First-principles data

## (001)-oriented Ru3Si surface (space group P4/mmm), outermost layer half a layer of Si, subsurface Ru
DFT (r2SCAN) results
work function: 4.7 eV

## Y2Cu3Ga4Al (space group P-4m2), (112) surface, ending in CuGa over Y2CuGa2Al
DFT (r2SCAN) results
work function: 4.1 eV

## (20-1)-oriented Bi2RuO6 surface (space group C2/m), outermost layer O, subsurface O, O and RuO
DFT (r2SCAN) results
work function: 5.6 eV

## (10-10)-oriented Hf2InN surface (space group P63/mmc), outermost layer In (out of Hf2In), subsurface 2 Hf (out of Hf2In) and 2 N
DFT (r2SCAN) results
work function: 3.7 eV

## Pa3Sb4 (space group I-43d), (100) surface, ending in half a plane of Sb over Pa
r²SCAN+rVV10 results
work function: 4.1 eV

## (21-31)-oriented Hg surface (space group P6/mmm), outermost layer Hg, subsurface Hg and Hg
DFT (r2SCAN) results
work function: 4.3 eV
experimental value: Hg (solid, R-3m): work function = 4.49 eV

## Fe2P-type Pt2Ge (space group P-62m), (11-21) surface, ending in 2 Ge over 2 Pt
DFT (r2SCAN) results
work function: 5.2 eV

## (021)-oriented CoPd surface (space group Cmcm), outermost layer Co, subsurface Pd
DFT (r2SCAN) results
work function: 4.4 eV